DFT results

formula; case; method; remark; result
orthorhombic Pmc2₁ MgZnO₂ with Zr at 2.6×10²¹ cm⁻³ on 12.5% of Mg sites; ordered alloy, periodic array of neutral dopants, at the undoped r2SCAN lattice, a competing form, site symmetry m; r2SCAN; not checked against measurements; "energy relative to the preferred form with site symmetry m 0.27 eV; mean bond distance between the zirconium atom and its first neighbours 1.984 Å; shortest nearest-neighbour bond length at the zirconium atom 1.982 Å; longest first-neighbour distance around the zirconium atom 1.987 Å; Zr offset from the regular lattice position 0.14 Å"
orthorhombic Pmc2₁ MgZnO₂ with W at 1.3×10²¹ cm⁻³ on 6.25% of Mg sites; ordered alloy, periodic array of neutral dopants, at the undoped r2SCAN lattice, second-lowest competing form, site symmetry m; r2SCAN; not checked against measurements; "energy relative to the preferred form with site symmetry m 0.12 eV; mean bond distance between the tungsten atom and its first neighbours 2.036 Å; shortest nearest-neighbour bond length at the tungsten atom 1.854 Å; longest first-neighbour distance around the tungsten atom 2.105 Å; W offset from the regular lattice position 0.52 Å; magnetic moment per dopant atom 2.01 Bohr magnetons"